First-principles data

(110)-oriented full-Heusler Ba2AuSb surface, 14.3 Å thick film
functional: optB86b-vdW
remark: doubtful: it includes the strain energy of another functional's geometry
surface energy: 0.61 J/m²

ScZrIn (I4mm), (100) surface, 8.2 Å film
functional: LDA
remark: doubtful: it includes the strain energy of another functional's geometry
surface energy: 1.78 J/m²

(101)-oriented UBiTe surface (P4/nmm, no. 129), 7.8 Å thick film
functional: LDA
remark: doubtful: it includes the strain energy of another functional's geometry
surface energy: 0.89 J/m²

(110)-oriented Y3ScIn4 surface (P4/mmm, no. 123), 12.9 Å thick film
functional: r2SCAN+rVV10
surface energy: 1.12 J/m²

(100)-oriented LaRh2B2N surface (I4/mmm, no. 139), 7.7 Å thick film
functional: PBEsol
surface energy: 2.13 J/m²

(110)-oriented HfTiAuCu surface (P4mm, no. 99), 9.3 Å thick film
functional: HISS
remark: doubtful: it includes the strain energy of another functional's geometry
surface energy: 1.87 J/m²

(110)-oriented ordered Zr0.6Ti0.4N surface (I4/mmm, no. 139), 8.9 Å thick film
functional: HSE06
remark: doubtful: it includes the strain energy of another functional's geometry
surface energy: 1.39 J/m²

(101)-oriented Mn4FeNi5 surface (P4/mmm, no. 123), 10.7 Å thick film
functional: r2SCAN+rVV10
remark: doubtful: it includes the strain energy of another functional's geometry
surface energy: 2.46 J/m²

(100)-oriented Y5SbBi4 surface (Immm, no. 71), 4.4 Å thick film
functional: SevenNet-l3i5 (machine-learned potential)
surface energy: 0.80 J/m²

(101)-oriented RbSrSb surface (P4/nmm, no. 129), 9.3 Å thick film
functional: PET-OMat-S+D3(BJ) (machine-learned potential)
surface energy: 0.38 J/m²

Nb2VWC3 (R3m), (11-20) surface, 4.6 Å film
functional: PBEsol
surface energy: 3.25 J/m²

(001)-oriented GdBiO4 surface (P21/c, no. 14), 11.6 Å thick film
functional: BEEF-vdW
remark: doubtful: it includes the strain energy of another functional's geometry
surface energy: 1.06 J/m²

Bi2Ti2O7 (bismuth pyrotitanate) (C2/m, no. 12), (110) surface plane, 16.7 Å thick film
functional: optB86b-vdW
remark: doubtful: it includes the strain energy of another functional's geometry
surface energy: 0.77 J/m²

(010)-oriented BaAuSbSe3 surface (P21/m, no. 11), 8.1 Å thick film
functional: r²SCAN
surface energy: 0.12 J/m²

(001)-oriented SrIr4Ga2Ge4 surface (I-42m, no. 121), 8.9 Å thick film
functional: SevenNet-0 (machine-learned potential)
surface energy: 0.80 J/m²

(100)-oriented Sr2Pd4As3 surface (I-4m2, no. 119), 8.5 Å thick film
functional: r²SCAN
surface energy: 1.09 J/m²